According to r2SCAN+rVV10, O/Cu(111) with 1.5 O atoms nm⁻² adsorbed on the originally clean surface (0.66 nm² cell) (remark: from a provisional projection) has a bond-averaged O–Cu ICOHP for added O with 3-fold Cu coordination in an fcc hollow of -2.50 eV and an average O-Cu bond order (ICOBI) for added O at an fcc hollow site bonded to 3 Cu of 0.30.